Simulation summary

| compound | symmetry | system | functional | remark | result |
|---|---|---|---|---|---|
| Ag2 Hg2 S3 Se2 Si1 | C2, monoclinic | - | G0W0 from r2SCAN (with r2SCAN's spin-orbit coupling added) | - | calculated G0W0+SOC direct band gap 1.35 eV; calculated energy difference between the lowest direct and fundamental quasiparticle gaps (G₀W₀ including spin–orbit coupling) 0.00 eV |
| Zr2InN MAX phase(10-11) | - | - | r2SCAN | - | electron work function 3.8 eV |
| Ti3W2O12 | C2/m | - | r2SCAN+U | - | V/N 13 A^3/atom |
| iron vanadium nitride (FeV3N4) | P63/mmc, hexagonal | (10-13) surface | r2SCAN | - | surface energy σ 2.6 J/m^2 |
| Ba1 Cu1 F3 S1 Sr1 | P4/nmm, tetragonal | - | r2SCAN | - | D_calc 5.04 g/cc; energy above the lowest-energy combination of other phases -1 meV/atom; E_coh 5.02 eV per atom |
| titanium molybdenum nitride (TiMoN2) | Imm2, orthorhombic | (011) surface | r2SCAN | - | surface energy σ 2.9 J/m^2 |
| zinc chromium oxide (Zn26CrO27) | Fm-3m, cubic | (100) surface | r2SCAN | - | electron work function 3.0 eV |
| rubidium yttrium scandium sulfide (Rb4YSc3S8) | R-3m, rhombohedral | - | r2SCAN | - | D_calc 3.39 g/cc; energy above the lowest-energy combination of other phases 9 meV/atom; E_coh 4.69 eV per atom |
| nickel platinum boride (Ni3Pt7B) | Amm2, orthorhombic | - | r2SCAN | the magnetic order is undecided | magnetic moment per atom 0.0 μB per atom |
| Pt8Al | Cmmm | - | r2SCAN | - | shear modulus μ 70 GPa; Young's modulus E 192 GPa |
| scandium zinc antimonide (Sc5ZnSb3) | P63/mcm, hexagonal | - | r2SCAN+rVV10 | - | bulk modulus B_0 83 GPa |
| CaTa2O5(OH)2 | Amm2 | - | HSE06 | - | calculated band gap E_g 3.9 eV |